Computed values

- TaPbS2 (P63/mmc, #194): TPSS (remark: doubtful: it includes the strain energy of another functional's geometry) formation energy -0.87 eV per atom